{"compound": "CdZnTe2", "space_group": "P-4m2", "system": "+3% uniaxial strain along [110], other dimensions held", "method": "r²SCAN", "CBM effective mass [m_e]": 0.10}
{"compound": "TaS", "space_group": "#194", "method": "PET-OMat-S (machine-learned potential)", "cell volume per atom [Å3/atom]": 15}
{"compound": "In₄GaScN₆", "space_group": "#143", "system": "lattice parameters set to In₄GaAlN₆ values", "method": "r²SCAN", "mean NN distance [Å]": 2.028, "mean Sc-site bond distance (CN = 4) [Å]": 2.084}
{"compound": "CSe₂", "space_group": "#136", "method": "LAK", "remark": "doubtful", "CBM effective mass [m_e]": 0.99}
{"compound": "Hg₂PbS₃", "space_group": "#164", "method": "MACE-MPA-0 (machine-learned potential)", "elastic stiffness coefficient c11 [GPa]": 77.99, "elastic stiffness coefficient c12 [GPa]": 62.78, "elastic stiffness coefficient c13 [GPa]": 50.24, "elastic stiffness coefficient c33 [GPa]": 90.45, "elastic stiffness coefficient c44 [GPa]": 4.47}
{"compound": "C₁₀H₆B₂F₄N₄", "space_group": "#12", "method": "rMS-RPBEl", "CBM effective mass [m_e]": 3.49}
{"compound": "TaW₇", "space_group": "#139", "method": "GGA-PBEsol", "lowest zone-center optical phonon frequency (negative if imaginary) [cm^-1]": 130.0}
{"compound": "Fe₃Co₂Ni₇", "space_group": "#5", "system": "+2% (001) biaxial strain", "method": "GGA-PBEsol", "a-axis length [Å]": 8.677, "b lattice parameter [Å]": 5.044, "c [Å]": 5.972, "ρ [g/cm^3]": 8.848, "mean NN distance [Å]": 2.451, "shortest Ni–X distance (X in the first shell) [Å]": 2.454}
{"compound": "KOsOBr₄", "space_group": "#12", "system": "-2.4% axial strain along [001] at fixed cross-section", "method": "r2SCAN+D3(BJ)", "mean NN distance [Å]": 2.424, "shortest Br–X distance (X in the first shell) [Å]": 2.495, "distance from bromine to the furthest atom in its first coordination sphere [Å]": 2.522}
{"compound": "Mo₃MnAl₂C₂", "space_group": "#156", "method": "PBEsol+DMFT", "largest long-lived d-shell local moment in the paramagnetic state [μB]": 1.766, "maximum short-time (τ = 0) d-shell moment [μB]": 2.509}
{"compound": "CaNiSi₂", "space_group": "#63", "method": "r²SCAN", "elastic-constant Debye temperature T_D [K]": 505.7}
{"compound": "RuCu₂O₅", "space_group": "#107", "system": "biaxially strained by -2.4% in the (001) plane, cell otherwise fixed", "method": "rev-vdW-DF2", "mean NN distance [Å]": 1.841, "shortest Cu–X distance (X in the first shell) [Å]": 1.897, "distance from copper to the furthest atom in its first coordination sphere [Å]": 1.898}
{"compound": "MgCdPt₃Si", "space_group": "#160", "method": "PET-OMAD-S (machine-learned potential)", "lowest zone-center optical phonon frequency (negative if imaginary) [cm^-1]": -40.88}
{"compound": "Nb₄Ru₅Ag", "space_group": "#12", "method": "GGA-PBEsol", "bulk modulus K [GPa]": 237}
{"compound": "Y₃Co₇Pd₂", "space_group": "#166", "method": "GGA-PBEsol", "elastic stiffness coefficient c13 [GPa]": 98.03, "elastic stiffness coefficient c33 [GPa]": 230.5, "elastic stiffness coefficient c44 [GPa]": 32.84, "highest spin moment of any atom [μB]": 1.339, "Poisson's ratio (Voigt–Reuss–Hill average)": 0.365, "polycrystalline longitudinal elastic wave velocity v_l [km s⁻¹]": 4.920}
{"compound": "Y2Pt2Ga3", "space_group": "C2/m", "method": "SevenNet-l3i5 (machine-learned potential)", "remark": "without LO-TO splitting", "top zone-centre optical mode [cm^-1]": 185}
{"compound": "Os₃Ge", "space_group": "#221", "system": "lattice parameters set to Fe₃Ge values", "method": "r²SCAN", "near-Fermi-level density of states (DOS, window half-width ≈ 0.2 eV) [states/eV per atom]": 1.392, "Fermi-surface average of v_F [10⁵ m/s]": 3.453}
{"compound": "BeHg₂ZnTe₄", "space_group": "#160", "method": "r²SCAN", "CBM effective mass [m_e]": 0.05}
{"compound": "Mn₆ZnGeN₂", "space_group": "#123", "method": "LDA", "net spin moment [μB/atom]": 0.5}
{"compound": "CuAl₈", "space_group": "#139", "system": "-1% (001) biaxial strain", "method": "r²SCAN", "out-of-plane strain ε_⊥ for the (001) orientation [%]": 0.542}
{"compound": "LiZrCoPb", "space_group": "#129", "method": "GGA-PBEsol", "near-Fermi-level density of states (DOS, window half-width ≈ 0.4 eV) [states/eV per atom]": 0.703, "energy relative to the F4̄3m ordering [meV/atom]": 154.3}
{"compound": "Sc₄CAs₂", "space_group": "#139", "method": "OFR2", "cell volume per atom [Å3/atom]": 18}
{"compound": "Ba₂RuHgO₆", "space_group": "#225", "method": "PBEsol+SOC", "net spin moment [μB/atom]": 0.2}
{"compound": "HfFeCd₄", "space_group": "#216", "method": "GGA-PBEsol", "remark": "not the ground state", "lowest zone-center optical phonon frequency (negative if imaginary) [cm^-1]": -44.88}